compound  system  theory  remark  segregation energy from substitutional solution in the CuAl2 bulk (negative when the solute is bound) [eV]
Zr on the Cu site at the (101)[010] symmetric tilt grain boundary in θ-CuAl2  solute swapped for a Cu atom 0.2 Å from the plane of the boundary, one per 0.92 nm² of boundary area  DFT-r2SCAN  not checked against measurements; a lower structure of the clean boundary exists; a lower, rearranged form isn't counted; may depend strongly on the coverage; the solute relaxes over 1 Å off that site  -1.16